Calculated properties

compound; system; method; remark; core-level Al 2p3/2 binding energy (from the vacuum level of the adsorbate-free surface, calibrated to one measured line) [eV]
trimethylsilylated α-cristobalite SiO2(101) (2.4 OSiMe3/nm², 2.4 OH/nm²); Al atom (bonded to 2 C and Cl, and to O of the surface) of intact adsorbed AlMe2Cl, surface coverage 0.61 nm⁻²; r2SCAN ΔSCF on r2SCAN+rVV10 geometries; "its lab check passed, but had no case like this; one of several forms of this termination; its calibration, in a metal, may not carry over"; 78.37